Calculated properties

We ran HISS on a Si dangling bond (backed by three O) with added NH2 near the interface of SiO2 on the polar faces of 4H-SiC (a-SiO₂, 4.6 Å from interface 1 with the Si-terminated (0001) face of 4H-SiC) (remark: one site in one model; shallow levels aren't counted; a lower structure may be missing) and found that its equilibrium defect charge for any Fermi-level position in the band gap of 4H-SiC is 0.00 e.